Simulation summary

compound & case & method & remark & result \\
\hline
dissociation of adsorbed AlCl3I into AlCl3* and I* on Al-terminated θ-CuAl2(001) & - & harmonic transition-state theory on r²SCAN+rVV10//rev-vdW-DF2 & the same calculation in rev-vdW-DF2 missed its lab check on barriers & log10 k_fwd (s⁻¹) at 200 °C 12.3; log10 k_fwd (s⁻¹) at 300 °C 12.2; log10 k_fwd (s⁻¹) at 400 °C 12.2; log10 of the backward rate constant in site⁻¹ s⁻¹ at 300 °C and unit coverages 10.0 \\
single Ru atom on a freestanding h-BN sheet, one layer thick, with one B atom removed & - & HSE06+rVV10 on r²SCAN+rVV10 geometries & the same calculation in r2SCAN+rVV10 missed its lab check & depth of the deepest binding site below the free-atom energy (positive if bound) 8.88 eV; transition-state energy for penetration relative to the free atom -6.74 eV; lowest-energy-site energy with respect to an adatom on the pristine monolayer -8.08 eV; transition-state energy for passing through the sheet, relative to an adatom on the pristine sheet -5.94 eV \\
bare Mo(110) & reaction MoO2Cl2 → MoO2Cl* + Cl* at a full inhibitor layer of benzaldehyde (bound by benzaldehyde → C7H5O* + ½ H2; 2.0 per nm²), 1.54 nm² cell, gas at 10 Pa & transition-state theory on optB88-vdW//r²SCAN+rVV10 & not checked against measurements; the inhibitors move aside, over an unknown barrier; with estimated vibrations & log10(r_fwd / s⁻¹) per site at 400 °C, reverse reaction neglected 4.2 \\
α-cristobalite SiO2(101) with 4.9 single silanols per nm² & Hf atom (in C12H15HfS; bonded to 10 C and S, and to O of the surface) of the adsorbed product of the step O-Hf(MeCp)2(OMe)* + H2S → O-Hf(MeCp)2(SH)* + MeOH (earlier: Hf(MeCp)2Me(OMe) binds at O-H and loses Me as CH4), coverage 0.61 per nm² & r²SCAN on r²SCAN+rVV10 geometries & the product may have lower forms & ground-state Bader charge of Hf 2.21 e; Bader charge of Hf with the core hole (hole charge included) 2.11 e; change in adsorbate Bader electron population from the ground state to the core-hole state (overestimates electron transfer) 0.18 \\